HISS predicts that Cl on O's site in amorphous In-Ga-Zn oxide (In:Ga:Zn = 5:1:6) (Fermi level at the conduction band minimum, against ½Cl2 and ½O2) (remark: a learned potential made the glass; not checked against measurements; the sites that gave a value needn't be typical; some sites trap no further electrons; some of its traps are shallow in r2SCAN, and may ionise in a larger cell) has a standard deviation of the site-dependent formation energy for the charge state q = -1 of 0.43 eV.
rev-vdW-DF2 gives C out-diffusion at Si-terminated ZrSi₂(021) (a, b, c with c < a < b, 1.6 atoms of C per nm², segregation from the most stable site ≤ 2.58 Å deep to the most stable surface site) (remark: not checked against measurements; a host atom moved far off its site) an overall classical barrier height (ZPE excluded) of 1.02 eV, a zero-point energy correction to the barrier of -0.02 eV and a rate prefactor ν at 300 °C of 6e+12 s⁻¹.
ωB97M-V/SMD//B3LYP-D4 predicts that the aqueous cleavage of the Ga-P bond of Ga(OH)2(H2O)-PH2 (a cluster model of GaP) by H3PO4 (4 further explicit waters, etchant at 1 mol/L, a path on which the metal first binds the new group) (remark: this method missed its lab check; includes the metal's uptake of water; the metal may hold too few waters) has a ΔE_elec of the product complex vs. separated reactants of -95.9 kJ mol⁻¹.
DFT (r2SCAN) predicts that a Zn atom (neighbours O at 1.89, 2.00 and 2.02 Å; H at 1.65 Å; nearest metal Zn at 2.90 Å; 1.65 Å from the defect) at an O vacancy holding one H (charge +1; as H on metal; the missing O was bonded to 1 In, 1 Ga and 2 Zn; nearest metals Zn at 1.9 Å, Zn at 2.0 Å, Ga at 2.4 Å, In at 2.4 Å and Zn at 2.9 Å) in amorphous indium gallium zinc oxide with an atomic ratio of In:Ga:Zn = 1:3:6 (remark: such values missed their lab check; a learned potential made the glass) has a C_Q (e²qQ/h) of ⁶⁷Zn of 17.8 MHz and an asymmetry parameter η of the electric field gradient tensor of 0.76.
r²SCAN with semicore states gives an O atom (bonded to 3 Ga at 1.86 to 1.96 Å) in Ga₂O₃ in the amorphous state (no defects, quench #7) (remark: such values missed their lab check; a learned potential made the glass) a ¹⁷O QCC (C_Q) of 5.08 MHz.
DFT (r2SCAN) predicts that He bound to the Al vacancy in NiAl (Pm3̄m) (7 Al and 7 Ni around He, with one Ni hop giving V_Ni + Ni_Al) has a He vibrational energy ħω (lowest of three modes, frozen host lattice) of 59 meV, a ħω_2 of He in the frozen host (ω1 ≤ ω2 ≤ ω3) of 62 meV and a highest He vibrational frequency ħω in the rigid-lattice approximation of 62 meV.
HSE06 on r²SCAN geometries gives an O atom (bonded to 3 Ga; 3.89 Å from the defect) at an O vacancy holding one H (charge +1; as H on metal; the missing O was bonded to 2 Ga and 1 Zn; nearest metals Ga at 1.7 Å, Zn at 1.8 Å, Ga at 3.0 Å, Zn at 3.3 Å and Ga at 3.5 Å) in amorphous GaZnO_x (Ga/Zn = 2/1) (remark: such values missed their lab check; a learned potential made the glass) a ¹⁷O QCC (C_Q) of 5.35 MHz.
DD-PBE0 on HSE06 geometries gives Mg on Ti's site next to a vacancy of O in rutile TiO2 (P42/mnm) (charge -1, spin 1/2, about C1 symmetry, nucleus: Ti with 6 O at 1.97 to 2.05 Å, with the most spin) (remark: hardly checked against measurements for such a metal; much of the isotropic part may be the PAW potential's error; the orbital term is left out, and may be large) an isotropic HFCC of titanium-47 of 22.4 MHz.
r²SCAN+rVV10 gives an isolated slab with 8 metal-atom layers built from bulk ferroelectric Pca21 Hf₀.₅Zr₀.₅O₂ in the (011) orientation (+1.5% in-plane biaxial strain, no adsorbates, polar axis along [001], Hf and Zr on alternating planes) (remark: not checked against measurements; it may have no barrier to the lower form; only metastable; the k-mesh can miss a band edge) an ionization potential of the positively poled surface of 4.70 eV, an IP (P⁻ surface) of 6.34 eV, a χ (P⁺ surface) of 1.79 eV, an Eea (negatively polarised face) of 3.43 eV and a theoretical band gap (counting any surface states) of 2.9 eV.
HSE06 on r²SCAN geometries gives GaN:Al (P63mc, [Al] = 2.7×10²¹ cm⁻³, 6.25% of Ga sites) (periodic dopants in the neutral charge state, lattice vectors of the r2SCAN-relaxed undoped host, spin-orbit effects omitted) (remark: not checked against measurements) a scattering potential of the dopant for conduction electrons (product of cell volume and r.m.s. matrix element, wave vector change 0.61 Å⁻¹, 1.21 eV from the band edge) of 17 eV Å³.
rev-vdW-DF2 predicts that the reaction CHC* → C2* + H* on Al/Cu-terminated η2-CuAl(001) (axes b < c < a) (remark: this method missed its lab check) has an activation energy from the adsorbed reactant of 0.88 eV.
DFT (r2SCAN) gives a Nb substitutional on Al in sapphire (Al₂O₃) (total magnetic moment 0 μB for q = +2 and 1 μB for q = +1) (remark: such values missed their lab check) an emission bandwidth at 0 K for electron capture by a center of charge +2 of 0.73 eV and a PL band width W(0 K) for hole capture by the +1 state of 0.71 eV.